First-principles data

## WNi2 (P6/mmm), (10-10) surface, 10.5 Å film
HSE06 results
vacuum work function: 4.9 eV